dried amorphous SiO₂ with 1.4 × 10¹⁴ free OH/cm² and strained, exposed surface Si, reaction O-H* + Ge2H6 → O-GeH2(GeH3)* + H2, 1.45 nm² supercell, gas pressure 10 Pa by transition-state theory on r²SCAN+rVV10 (remark: this method missed its lab check on sticking probabilities; one patch of a glass that a learned potential made; the slab has a lower form; with estimated vibrations) → log10 of net reaction events per site per second at 150 °C, disregarding competing reactions -18.6, log10 of net reaction events per site per second at 250 °C, disregarding competing reactions -15.2, log10 of net reaction events per site per second at 350 °C, disregarding competing reactions -12.9, log10 of net reaction events per site per second at 450 °C, disregarding competing reactions -11.2